DFT results

At the RPBE//rev-vdW-DF2 level, *MoH2 + *H → *MoH + *H2 on Mo(111) (remark: the top lies below the separated reactants or products) shows a reaction barrier referenced to the separately adsorbed reactants of 0.99 eV.

At the r2SCAN+rVV10//rev-vdW-DF2 level, *CH3NC(CH3)NCH + *O → *CH3NC(CH3)NC + *OH on Ru(0001) (remark: the same calculation in rev-vdW-DF2 missed its lab check) shows a reaction barrier referenced to the separately adsorbed reactants of 1.84 eV.